Calculated properties

compound & case & method & remark & result \\
\hline
indium gallium oxide (amorphous, 1 In per 2 Ga) & Ga atom (neighbours O at 1.87, 1.90, 1.93, 1.98 and 2.02 Å; nearest metal Ga at 2.86 Å; 4.14 Å from the defect) at an O vacancy (charge +1; the missing O was bonded to 2 Ga; nearest metals Ga at 1.7 Å, Ga at 1.9 Å, Ga at 2.6 Å, In at 3.3 Å and In at 3.6 Å) & r2SCAN & a learned potential made the glass; this form is never the stable one in HSE06 & s-orbital spin population in the atom's PAW sphere 0.002 electrons; p-projected spin density integrated over the atomic PAW sphere 0.002 electrons; d-projected spin population within the atomic PAW sphere 0.002 electrons \\
a-InGaZnO4 at a low density of 5.24 g/cm³ & O atom (bonded to 2 In, 1 Ga and 1 Zn; 3.12 Å from the defect) at interstitial H (charge +1; as a hydroxyl; nearest metals Zn at 2.6 Å, Zn at 2.6 Å, In at 2.8 Å, In at 2.9 Å and Ga at 3.2 Å) & LAK on r²SCAN geometries & such values missed their lab check; a learned potential made the glass & ¹⁷O quadrupole coupling constant (C_Q) 1.96 MHz \\